Calculated properties

r²SCAN run on alpha-lanthanum metaborate finished: modulus of rigidity (G) = 56 GPa, Young's modulus = 148 GPa
r²SCAN run on Be2IrRu2La [Cmmm] finished: modulus of rigidity (G) = 55 GPa, Young's modulus = 149 GPa